Simulation summary

| compound | symmetry | system | method | remark | result | lab value |
|---|---|---|---|---|---|---|
| Au6Al | R-3 | - | PBEsol+SOC | - | electronic density of states near the Fermi level (within about 0.2 eV) 0.297 states/eV per atom | - |
| UPd2Sn3 | P6/mmm | - | MS0 | not the ground state | electronic density of states near the Fermi level (within about 0.2 eV) 0.881 states/eV per atom; spin polarisation of the electronic states near the Fermi level 50.63 %; maximum site-projected spin moment 2.698 Bohr magnetons | - |
| TiRh2Al5 | Cm | +1.6% uniaxial strain along [001], other dimensions held | DFT-PBEsol | - | electronic density of states near the Fermi level (within about 0.2 eV) 0.537 states/eV per atom; strain energy 2.747 meV atom⁻¹; tension-positive uniaxial stress 3.608 GPa | - |
| MgVRh2 | Fm-3m | - | LAK | - | electronic density of states near the Fermi level (within about 0.2 eV) 0.851 states/eV per atom; Fermi-surface average of vF 1.805 10⁵ m/s; spin polarisation of the electronic states near the Fermi level 92.09 %; maximum site-projected spin moment 0.766 Bohr magnetons | - |
| NiZr4N5 | I4/m | - | DFT (LDA) | - | electronic density of states near the Fermi level (within about 0.2 eV) 0.502 states/eV per atom; spin polarisation of the electronic states near the Fermi level -37.48 %; maximum site-projected spin moment 0.919 Bohr magnetons | - |
| Mo8Sn | I4/mmm | - | DFT-r2SCAN | - | electronic density of states near the Fermi level (within about 0.2 eV) 0.784 states/eV per atom | - |
| InAl4N2As3 | R3m | - | DFT-r2SCAN | - | electronic density of states near the Fermi level (within about 0.2 eV) 0.056 states/eV per atom | - |
| NbVB6 | Cm | - | TPSS | - | electronic density of states near the Fermi level (within about 0.2 eV) 0.145 states/eV per atom | - |
| HgCu5 | P-62m | - | DFT-HSE06 | - | electronic density of states near the Fermi level (within about 0.2 eV) 0.225 states/eV per atom | - |
| FeIr4In3 | P4/mmm | +2.4% biaxial strain in the (001) plane | DFT (LDA) | - | electronic density of states near the Fermi level (within about 0.2 eV) 0.548 states/eV per atom; spin polarisation of the electronic states near the Fermi level -36.83 %; maximum site-projected spin moment 3.152 Bohr magnetons; atomic orbital magnetic moment (most magnetic element) 0.090 Bohr magnetons; strain energy 9.380 meV atom⁻¹; average in-plane stress (σxx + σyy)/2 (tensile > 0) 3.193 GPa | - |
| BaCaP | P4/nmm | - | DFT-HSE06 | - | electronic density of states near the Fermi level (within about 0.2 eV) 0.888 states/eV per atom | - |
| TaNb6 | I4/mmm | +2.4% biaxial strain in the (001) plane, other dimensions held | DFT-HSE06 | doubtful: the k-mesh, or the interpolation on it, may be too coarse | electronic density of states near the Fermi level (within about 0.2 eV) 1.219 states/eV per atom | - |
| Ag3C | P6_322 | - | DFT-HSE06 | - | electronic density of states near the Fermi level (within about 0.2 eV) 0.487 states/eV per atom | - |
| Zr8OsRu | P-1 | -0.8% uniaxial strain along [001] | DFT-PBEsol | - | electronic density of states near the Fermi level (within about 0.2 eV) 1.053 states/eV per atom; strain energy 0.667 meV atom⁻¹; tension-positive uniaxial stress -1.431 GPa | - |
| Mn3Ge | Pm-3m | -1.5% uniaxial strain along [001] | DFT (LDA) | - | electronic density of states near the Fermi level (within about 0.2 eV) 1.183 states/eV per atom; Fermi-surface average of vF 1.867 10⁵ m/s; spin polarisation of the electronic states near the Fermi level 65.62 %; maximum site-projected spin moment 1.562 Bohr magnetons | unstrained Mn3Ge (hexagonal, P63/mmc): ordered moment = 2 μB (for Mn, neutron diffraction) |
| Hf2MnCo3 | R-3m | -1% biaxial strain in the (0001) plane | DFT-PBEsol | - | electronic density of states near the Fermi level (within about 0.2 eV) 1.147 states/eV per atom; spin polarisation of the electronic states near the Fermi level 6.54 %; maximum site-projected spin moment 1.762 Bohr magnetons; atomic orbital magnetic moment (most magnetic element) -0.001 Bohr magnetons; strain energy 2.915 meV atom⁻¹; average in-plane stress (σxx + σyy)/2 (tensile > 0) -3.527 GPa | - |
| Hf2MoAs6 | C222 | - | optB88-vdW | doubtful | electronic density of states near the Fermi level (within about 0.2 eV) 0.543 states/eV per atom | - |
| Sr3Mg3In2Ga | P-62m | on the lattice of Ca3Mg3In2Ga | DFT-HSE06 | doubtful | electronic density of states near the Fermi level (within about 0.2 eV) 0.506 states/eV per atom | - |
| Hf2PtNiSi4 | Pm | -0.75% biaxial strain in the (001) plane | DFT-r2SCAN | - | electronic density of states near the Fermi level (within about 0.2 eV) 0.249 states/eV per atom; strain energy 1.218 meV atom⁻¹; average in-plane stress (σxx + σyy)/2 (tensile > 0) -1.782 GPa | - |
| PdAg2Sn4 | C2/m | - | DFT-PBEsol | - | electronic density of states near the Fermi level (within about 0.2 eV) 0.369 states/eV per atom; G_Hill 24.95 GPa; Hill-averaged Young's modulus 67.97 GPa; Poisson's ratio (Hill) 0.362; isotropic aggregate VP 3.647 km s⁻¹; vt (polycrystal) 1.695 km s⁻¹ | - |
| TaW2Cu | Fm-3m | - | WC | doubtful | electronic density of states near the Fermi level (within about 0.2 eV) 0.824 states/eV per atom | - |
| La3AgN3 | P4/mmm | - | vdW-DF-C09 | - | electronic density of states near the Fermi level (within about 0.2 eV) 0.318 states/eV per atom | - |
| SnGePb4 | Cm | at 4 GPa | DFT-r2SCAN | - | electronic density of states near the Fermi level (within about 0.2 eV) 0.160 states/eV per atom | - |
| Ti3WCo2Ge3 | Amm2 | - | HISS | - | electronic density of states near the Fermi level (within about 0.2 eV) 0.332 states/eV per atom | - |
| Y3SnC | Pm-3m | - | PBEsol+SOC | - | electronic density of states near the Fermi level (within about 0.2 eV) 0.450 states/eV per atom | - |
| UPtGa5 | P4/mmm | - | DFT-PBEsol | - | electronic density of states near the Fermi level (within about 0.2 eV) 0.904 states/eV per atom; spin polarisation of the electronic states near the Fermi level 54.65 % | - |
| CoAgCuAl5 | P3m1 | - | M06-SX | - | electronic density of states near the Fermi level (within about 0.2 eV) 0.202 states/eV per atom | - |
| CeLaCd3Pb3 | P-4m2 | +1.2% biaxial strain in the (100) plane | DFT-PBEsol | - | electronic density of states near the Fermi level (within about 0.2 eV) 1.336 states/eV per atom; strain energy 1.998 meV atom⁻¹; average in-plane stress (σxx + σyy)/2 (tensile > 0) 1.009 GPa | - |
| In3P2Sb | I4/mmm | at 3 GPa | r2SCAN-L | - | electronic density of states near the Fermi level (within about 0.2 eV) 0.503 states/eV per atom | - |
| TiZr3Pt4 | Pmmm | - | DFT-PBEsol | - | electronic density of states near the Fermi level (within about 0.2 eV) 1.003 states/eV per atom | - |
| TiZrTaSe6 | P3m1 | -1.5% biaxial strain in the (0001) plane | r2SCAN+rVV10 | - | electronic density of states near the Fermi level (within about 0.2 eV) 0.356 states/eV per atom; strain energy 4.641 meV atom⁻¹; average in-plane stress (σxx + σyy)/2 (tensile > 0) -2.186 GPa | - |
| LaPtAlGe | Cmcm | +1% uniaxial strain along [010] | AM05 | - | electronic density of states near the Fermi level (within about 0.2 eV) 0.617 states/eV per atom | - |